[r²SCAN ΔSCF on r²SCAN+rVV10 geometries] bare θ-TaN(0001), ending in Ta, F atom (in C5HF6O2; bonded to C; one of 6 alike) of reacted hexafluoroacetylacetone (enol) (split into C5HF6O2 (on Ta) and H (on Ta)), coverage 1.12 per nm² (remark: its lab check passed, but had no case like this; the surface is metastable, as it has a lower form; other products may be lower): binding energy of the F 1s photoemission line (zero at the Fermi level, calibrated using one measured line) = 687.12 eV
[PBEsol ΔSCF on HSE06 geometries] SiO2/Si(110) stack, added F atom (bonded to 1 Si at 1.59 Å; 2.0 Å into the amorphous SiO2 from the interface) at a Si dangling bond (backed by two O and one Si) with added F (charge 0; 1.7 Å into the amorphous SiO2 from the interface) in a stack (remark: atoms' shifts narrowly missed their lab check; one small model of the interface): F 1s peak position in binding energy (zero at the Si VBM, one-point experimental calibration) = 685.90 eV
[HSE06 ΔSCF on r²SCAN+rVV10 geometries] clean m-HfO2(001), F atom (bonded to Xe, and to Hf of the surface) of intact adsorbed XeF2, adsorbed at a surface density of 0.95 × 10¹⁴ per cm² (remark: its lab check passed, but had no case like this; the surface is metastable, as it has a lower form; at best metastable, as a reacted form is lower; less sure, as electrons probably drifted into a level that the hole pulls down): F 1s binding energy (referenced to the vacuum level of the adsorbate-free surface, calibrated to one measured line) = 691.11 eV
[PBEsol ΔSCF on r²SCAN+rVV10 geometries] amorphous SiO2 with a surface OH density of 4.1 nm⁻², F atom (in F2Ge; bonded to Ge; one of 2 alike) of the adsorbed product of the step O-H* + O-GeF3* → (O)2GeF2* + HF (earlier: GeF4 binds at O-H and loses F as HF), adsorbed at a surface density of 0.69 × 10¹⁴ per cm² (remark: its lab check passed, but had no case like this; one small patch, and a learned potential made the glass; the surface is metastable, as it has a lower form; the product may have lower forms): F 1s binding energy (referenced to the vacuum level of the adsorbate-free surface, calibrated to one measured line) = 692.71 eV
[PBEsol ΔSCF on r²SCAN+rVV10 geometries] β-Si3N4(0001) with 6.0 F and 6.0 NH per nm², surface F atom (bonded to Si, and to Hf of the adsorbate; level with the adsorbate-free surface's top heavy atom) beside intact adsorbed HfBr4, coverage 0.67 per nm² (remark: its lab check passed, but had no case like this): F 1s binding energy (referenced to the vacuum level of the adsorbate-free surface, calibrated to one measured line) = 692.16 eV
[r²SCAN ΔSCF on r²SCAN+rVV10 geometries] H-covered Ru(0001) (θ = 1 ML, fcc sites), F atom (bonded to Si; one of 2 alike) of intact adsorbed SiF2, adsorbed at a surface density of 0.99 × 10¹⁴ per cm² (remark: its lab check passed, but had no case like this; a bond of the surface opens): binding energy of the F 1s photoemission line (zero at the Fermi level, calibrated using one measured line) = 685.55 eV
[HSE06 ΔSCF] Al2O3 on In0.5Ga0.5As(110), added F atom (bonded to 1 Ga at 1.92 Å; 2.9 Å into the In0.5Ga0.5As from the interface) at an As dangling bond (backed by two Ga and one In) with added F (charge -2; 1.7 Å into the In0.5Ga0.5As from the interface) in a stack (remark: atoms' shifts narrowly missed their lab check; one small model of the interface; the alloy is an ordered stand-in; the passivant doesn't stay bonded at the defect; the defect has rebonded away from its first site): F 1s line position on the binding-energy scale (In0.5Ga0.5As VBM at zero, calibrated to one measured line) = 682.76 eV
[RPBE ΔSCF on r²SCAN+rVV10 geometries] clean (111) surface of palladium, F atom (in F5W; bonded to W; F-W 1.89 Å; one of 4 alike) of the adsorbed product of the step WF6 → WF5* + F*, adsorbed at a surface density of 0.95 × 10¹⁴ per cm² (remark: its lab check passed, but had no case like this; the product may have lower forms): binding energy of the F 1s photoemission line (zero at the Fermi level, calibrated using one measured line) = 683.63 eV